[HSE03] Nb5Zn (space group Cmmm): volume = 17.3 Å³/atom